compound & space group & system & functional & remark & result \\
\hline
D022 VPd$_{3}$ & - & - & PBEsol & - & enthalpy of formation -0.27 eV/atom \\
Hf2FeSi & Cmcm & - & r2SCAN+rVV10 & - & DOS within ~0.2 eV of E$_{F}$ 0.451 states/eV per atom; spin polarization P close to the Fermi level 6.44 %; maximum site-projected spin moment 1.413 μB \\
Ca$_{4}$La$_{4}$Sb$_{3}$As & No. 38 & - & HSE06 & - & DOS within ~0.4 eV of E$_{F}$ 0.497 states/eV per atom \\
Fe$_{5}$Ge$_{3}$ & No. 140 & - & SevenNet-l3i5 (machine-learned potential) & - & elastic constant C$_{11}$ 188.4 GPa; elastic constant C$_{12}$ 115.8 GPa; elastic constant C$_{13}$ 46.86 GPa; elastic constant C$_{33}$ 153.1 GPa; elastic constant C$_{44}$ 33.83 GPa \\
CaPdO$_{3}$ & No. 186 & with the lattice vectors of CaNiO$_{3}$ & HSE06 & - & mean distance to the closest neighbouring atom 2.027 Å; mean bond length between the Pd site and its 6 nearest neighbours 1.942 Å \\
HgZn$_{3}$S$_{4}$ & No. 156 & -1% biaxial strain parallel to (0001) & PBEsol & doubtful & static dielectric constant ε$_{0}$ 11.2 \\
Hf$_{3}$ZrS$_{7}$Se & No. 156 & - & PET-OMat-S+D3(BJ) (machine-learned potential) & without LO-TO splitting & ω$_{max}$(Γ) 347 cm-1 \\
Ti$_{4}$CdCaO$_{8}$ & Amm2, #38 & - & PBEsol & - & enthalpy of formation -2.75 eV/atom \\